DFT results

At the r²SCAN+rVV10 level, one S atom on free-standing graphene with a six-carbon vacancy (one hexagon) functionalized with 6 F atoms, one per rim carbon (where it lands) shows a harmonic wavenumber of the guest with the sheet held still (highest mode) of 404 cm-1, a harmonic wavenumber of the guest with the sheet held still (2nd highest mode) of 239 cm-1 and a harmonic wavenumber of the guest with the sheet held still (3rd highest mode) of 206 cm-1.
According to r²SCAN+rVV10, one F atom on free-standing monolayer h-BN with a Stone–Wales defect (the relaxed defect's two sides differ, and one is called the upper, where it lands from above) (remark: the atom heals the defect) has a harmonic wavenumber of the guest with the sheet held still (highest mode) of 687 cm-1, a harmonic wavenumber of the guest with the sheet held still (2nd highest mode) of 268 cm-1 and a harmonic wavenumber of the guest with the sheet held still (3rd highest mode) of 175 cm-1.